## Ag2HgSiS2Se2 (Fmm2, no. 42)
r2SCAN meta-GGA results
E_f: -0.4 eV/atom

## Pb4Ta2O9 (P6_3/m, no. 176)
MACE-MPA-0 (machine-learned potential) results
E_f: -2.1 eV/atom

## HgZn3SeTe3 (Pmm2, no. 25)
DFT-LDA results
E_f: -0.4 eV/atom

## CaPtSi3 (I4mm, no. 107)
MS0 results
remark: doubtful: it includes the strain energy of another functional's geometry
E_f: -0.5 eV/atom

## CdBiO2I (I4mm, no. 107)
MACE-MPA-0 (machine-learned potential) results
E_f: -1.1 eV/atom

## ZnAl2HfN4 (I-42m, no. 121)
RPA@r2SCAN results
E_f: -1.2 eV/atom

## Sc2Co3Ir (R-3m)
DFT (PBEsol) results
E_f: -0.5 eV/atom

## AgNi2Cu3 (P6/mmm, no. 191)
DFT (PBEsol) results
E_f: 0.2 eV/atom

## TaNb3Rh4In2 (Amm2, no. 38)
optPBE-vdW results
E_f: -0.4 eV/atom

## TaReSi (P-62m)
PET-OMAD-S (machine-learned potential) results
E_f: -0.5 eV/atom

## Ag2ZnSnS3Te (Cm, no. 8)
MACE-MPA-0+D3(BJ) (machine-learned potential) results
E_f: -0.3 eV/atom

## Mg2Pd3Sb (P-3m1)
DFT (PBEsol) results
E_f: -0.7 eV/atom